clean (110) surface of molybdenum, surface Mo atom (bonded to H and 10 Mo, and to Ge of the adsorbate; level with the adsorbate-free surface's top heavy atom; one of 3 alike) beside reacted GeH4 (split into GeH (on Mo) and 3 × H (on Mo)), coverage 0.89 per nm² | PBEsol ΔSCF on r2SCAN+rVV10 geometries (remark: its lab check passed, but had no case like this; other products may be lower) | Mo 3d5/2 binding energy (referenced to the Fermi level, calibrated to one measured line) 227.69 eV | Mo 3d5/2 BE shift from the substrate signal -0.21 eV